At the r2SCAN level, a neutral Pd interstitial in MgPd7Te2 (space group I4/mmm) (30-atom cell) shows a max. displacement of host atoms of 0.202 Å.
According to HSE06, Nb2HfSb(001) surface (space group No. 63) (5.3 Å thick film) has a computed band gap of 0.0 eV.
At the rVV10 level, the neutral H(i) defect in PtTiSe3Te (space group No. 156) (24-atom host supercell, chemical potentials taken from the elemental phases) shows a formation enthalpy of 0.8 eV.
According to r2SCAN, a (110) film of CaScZnGa (about 7 Å thick, with Ba for the outermost Ca) has a density of states within about 0.2 eV of the Fermi energy of 0.661 states/eV per atom.
According to r2SCAN, a neutral Ti vacancy in Hf3Ti2Ge3 (space group P63/mcm) (32-atom cell) has an average outward movement of the atoms coordinating the defect site of -0.024 Å and a max. displacement of host atoms of 0.083 Å.
At the MACE-MPA-0 (machine-learned potential) level, the (001) surface of Fe2Pd6Au (space group Fmmm) (11.7 Å film) shows an E_surf of 1.7 J/m2.
According to r²SCAN+D3(BJ), the (10-10) surface of Zr6AlAs2 (space group P-62m) (6.3 Å film) has a density of states within about 0.2 eV of the Fermi energy of 1.308 states/eV per atom.
According to r2SCAN, the Mg(Zn) defect (next to 1 Pd and 2 Zn) in Zn4Pd2Ba3 (space group No. 12) (on 1 of 12 sublattice sites) has a density of states within about 0.4 eV of the Fermi energy of 0.619 states/eV per atom.
According to SCAN+rVV10, the (311) surface of CrRh3 (space group Pm-3m) (6.8 Å film) (remark: doubtful: it includes the strain energy of another functional's geometry) has an E_surf of 3.0 J/m2.
At the LAK level, the neutral v(As) defect (site 2 of 2) in La8As5P (space group No. 82) (28-atom supercell) shows a density of states within about 0.4 eV of the Fermi energy of 0.870 states/eV per atom.
According to SevenNet-l3i5 (machine-learned potential), the (110) surface of Co2ZnSi (space group P4/mmm) (15.2 Å film) has an E_surf of 1.5 J/m2.
At the PBEsol level, ThFr2I6 (space group No. 164) shows a computed band gap of 3.1 eV.